Calculated properties

free-standing (100) slab of antipolar orthorhombic (Pbca) HfO<sub>2</sub> with 5 cation layers, indices based on a 10.0 × 5.2 × 5.0 Å unit cell, bare surfaces; r2SCAN+rVV10 (remark: not checked against measurements); spacing between cation layers 1 and 2 (counted from the face with the higher vacuum level): 2.248 Å; spacing between cation layers 2 and 3 (counted from the face with the higher vacuum level): 2.693 Å; spacing between cation layers 3 and 4 (counted from the face with the higher vacuum level): 2.275 Å; spacing between cation layers 4 and 5 (counted from the face with the higher vacuum level): 2.827 Å